Calculated properties

CoB in Pnma, Mn substituting for Co, 1 in 16
functional: r²SCAN
remark: doubtful: it includes the strain energy of another functional's geometry
substitution energy E_sub: 0.31 eV

TiTaRu2 in P4/mmm, #123
functional: GGA-PBE
cell length a: 3.112 angstrom
lattice parameter c: 6.302 angstrom
density: 11.72 g/cc
mean nearest-neighbour distance: 2.692 angstrom
shortest interatomic distance: 2.677 angstrom

TaNbMo2As8 in P1, #1
functional: GGA-PBE
formation energy per atom: -0.36 eV/atom

Mg2SnSiN4 in I-4, #82
functional: GGA-PBEsol
cell length a: 4.713 angstrom
lattice parameter c: 8.795 angstrom
density: 4.275 g/cc
mean nearest-neighbour distance: 1.885 angstrom
shortest interatomic distance: 1.765 angstrom

MgZrRuIn in P4mm, #99, (110) surface, slab thickness = 11.6 Å
functional: MS2
electronic density of states near the Fermi level (within about 0.2 eV): 0.689 states/eV per atom

cubic PdSe2, (100) surface, slab thickness = 6.2 Å
functional: GGA-PBE
E_surf: 0.18 J m-2

BiSb3SeTe5 in Cm, #8, neutral tellurium vacancy (site 4 of 5), 30-atom supercell, elemental reference states
functional: PBE+D3(BJ)
formation energy E_f: 1.84 eV

CsRbCd2Br6 in Fm-3m, #225
functional: r²SCAN
Voigt–Reuss–Hill shear modulus: 13.84 GPa
Young's modulus E in the Hill approximation: 35.90 GPa
ν_VRH: 0.297
v_L (polycrystal): 3.252 km s⁻¹
polycrystalline transverse sound velocity: 1.747 km s⁻¹
Debye temperature derived from elastic moduli: 179.6 K

In3Al3AsP2Bi3 in Cm
functional: GGA-PBE
density: 5.452 g/cc
mean nearest-neighbour distance: 2.549 angstrom
cell length a: 7.639 angstrom
b-axis length: 13.23 angstrom
lattice parameter c: 7.604 angstrom
angle β between the conventional lattice vectors a and c: 109.5 °

cubic AlP, neutral antisite phosphorus on the aluminum sublattice, 32-atom supercell, Al-rich conditions
functional: PET-OMat-S+D3(BJ) (machine-learned potential)
formation energy E_f: 3.92 eV

HgMgZn2S2Se2 in P1, #1
functional: PET-OMat-S+D3(BJ) (machine-learned potential)
average volume per atom: 23.3 Å³ per atom

MgCdAl2Ga2O8 in Imm2
functional: GGA-PBEsol
remark: doubtful
hole effective mass (harmonic mean over directions): 1.099 m_e

Pt2Al3 in P-3m1, #164, ε_biaxial = -0.8%, strain plane (0001)
functional: r²SCAN
electronic density of states near the Fermi level (within about 0.4 eV): 0.170 states/eV per atom

Pt2Si in I4/mmm
functional: GGA-PBEsol
electronic density of states near the Fermi level (within about 0.2 eV): 0.249 states/eV per atom
⟨v_F⟩: 10.55 10⁵ m/s

Ni2SiGe in Pmc21, (010) surface, 11.3 Å film
functional: GGA-PBE
remark: doubtful: it includes the strain energy of another functional's geometry
E_surf: 1.93 J m-2

HfZrGe2O8 in I-4, #82
functional: DFT-LDA
remark: doubtful: it includes the strain energy of another functional's geometry
formation energy per atom: -2.98 eV/atom